* PuAc3K4Te8 (R-3m): r²SCAN+rVV10 magnitude of ms(Pu) with SOC 4.82 μB, net μ_spin (SOC) 4.87 μB per formula unit
* PuNaK2Cl6 (P21/c): r²SCAN+U magnitude of ms(Pu) with SOC 4.54 μB, net μ_spin (SOC) 4.85 μB per formula unit
* Hg2CuTeO6 (C2/m): r²SCAN+U magnitude of ms(Cu) with SOC 0.70 μB
* U3NaO5S3 (P-62m): DFT-r2SCAN magnitude of ms(U) with SOC 0.83 μB
* UAgKS3 (Cmcm): r²SCAN+rVV10 magnitude of ms(U) with SOC 1.82 μB, net μ_spin (SOC) 1.90 μB per formula unit
* U2PaNa2S6 (C2/m): r²SCAN+rVV10 magnitude of ms(Pa) with SOC 0.90 μB, magnitude of ms(U) with SOC 2.31 μB, net μ_spin (SOC) 6.72 μB per formula unit
* ReSr3O6 (P21/c): DFT-r2SCAN magnitude of ms(Re) with SOC 0.41 μB, net μ_spin (SOC) 0.93 μB per formula unit
* V2UAg2Se6 (C2/m): DFT-r2SCAN magnitude of ms(U) with SOC 1.65 μB, magnitude of ms(V) with SOC 2.02 μB, net μ_spin (SOC) 5.92 μB per formula unit
* Pt2CeB (P6222): DFT-r2SCAN magnitude of ms(Ce) with SOC 0.89 μB, net μ_spin (SOC) 0.96 μB per formula unit
* TcHg2TlF6 (P21/m): r²SCAN+rVV10 magnitude of ms(Tc) with SOC 1.69 μB
* AcMnRbBr6 (P-31c): r²SCAN+U+rVV10 magnitude of ms(Mn) with SOC 4.58 μB
* PuPbKCl6 (P42nm): r²SCAN+rVV10 magnitude of ms(Pu) with SOC 4.54 μB, net μ_spin (SOC) 4.85 μB per formula unit
* CmVO3 (Pnma): r²SCAN+U magnitude of the Cm spin magnetic moment with spin-orbit coupling 6.18 μB, magnitude of ms(V) with SOC 1.50 μB, net μ_spin (SOC) 4.83 μB per formula unit
* Tl2MgFeF6 (Immm): r²SCAN+U magnitude of ms(Fe) with SOC 3.52 μB
* Zn3NpP3 (P63/mmc): DFT-r2SCAN magnitude of ms(Np) with SOC 3.45 μB, net μ_spin (SOC) 3.87 μB per formula unit
* UIn2KCl8 (P2/m): r²SCAN+rVV10 magnitude of ms(U) with SOC 1.06 μB, net μ_spin (SOC) 0.93 μB per formula unit
* VZnTlF6 (Imma): r²SCAN+U magnitude of ms(V) with SOC 1.52 μB
* VTe3 (Cmcm): r²SCAN+rVV10 magnitude of ms(V) with SOC 1.11 μB
* PaLa3Cs4S8 (R-3m): r²SCAN+rVV10 magnitude of ms(Pa) with SOC 0.97 μB
* SnNpK2S4 (P2/m): r²SCAN+rVV10 magnitude of ms(Np) with SOC 2.83 μB
* Pa3Eu4O12 (P1): DFT-r2SCAN magnitude of ms(Eu) with SOC 6.42 μB, net μ_spin (SOC) 26.88 μB per formula unit
* V2AuAgS4 (P-3m1): DFT-r2SCAN magnitude of ms(V) with SOC 0.81 μB
* Na2AlUS5 (Cmc21): DFT-r2SCAN magnitude of ms(U) with SOC 1.04 μB
* GdAt2Cl (C2/m): r²SCAN+rVV10 magnitude of ms(Gd) with SOC 6.93 μB
* K3Pu(PO4)2 (P21/m): r²SCAN+U magnitude of ms(Pu) with SOC 4.31 μB, net μ_spin (SOC) 4.86 μB per formula unit
* AmFr2Br4 (I4/mmm): r²SCAN+rVV10 magnitude of ms(Am) with SOC 6.39 μB, net μ_spin (SOC) 6.86 μB per formula unit
* PtNi2 (Cmcm): DFT-r2SCAN magnitude of ms(Ni) with SOC 0.89 μB, magnitude of ms(Pt) with SOC 0.37 μB, net μ_spin (SOC) 2.01 μB per formula unit
* ULiBr2Cl4 (C2): r²SCAN+rVV10 magnitude of ms(U) with SOC 1.02 μB
* Pt4NiV (Cmmm): DFT-r2SCAN magnitude of ms(Ni) with SOC 0.66 μB, net μ_spin (SOC) 0.93 μB per formula unit
* IrGdGe2 (Immm): DFT-r2SCAN magnitude of ms(Gd) with SOC 7.04 μB
* IrCrSe4 (P21/c): DFT-r2SCAN magnitude of ms(Cr) with SOC 2.49 μB, magnitude of ms(Ir) with SOC 0.14 μB, magnitude of ms(Se) with SOC 0.18 μB, net μ_spin (SOC) 1.58 μB per formula unit
* NpLa2Rb3S6 (C2/m): r²SCAN+rVV10 magnitude of ms(Np) with SOC 3.51 μB